Calculated properties

beta-niobium hemicarbide, point defect Ti_Nb, 1 in 18
functional: DFT (PBEsol)
energy of substitution: -0.07 eV

FeAl6 [Cmcm]
functional: LAK
calculated energy band gap: 0.00 eV

GdCuCd [P-62m]
functional: r2SCAN meta-GGA
volume per atom: 21.1 Å³/atom

Ta3VMn2Os2 [I4mm]
functional: RPA@r2SCAN
ΔE_mix vs. P4/mmm Ta2MnOs and P4/mmm V2MnOs: 8.502 meV/atom